DFT results

(0001) face of β-Si3N4 bearing 6.0 NH2 and 6.0 NH per 100 Å², reaction N-H* + AlHMe2 → N-AlMe2* + H2 (first ligand exchange), 1.50 nm² surface cell
functional: HSE06-D3(BJ)//r2SCAN+rVV10
remark: r2SCAN+rVV10 missed its lab check on barriers
activation energy Ea measured from the adsorbed state: 1.22 eV
E(TS) − E(separated reactants): -0.50 eV
Ea,rev (from adsorbed products): 0.72 eV